Within SevenNet-l3i5 (machine-learned potential), CrN2Ti3 [Imma] is found to have a lowest optical-branch frequency at the BZ center (negative for an imaginary mode) of -56.38 cm-1.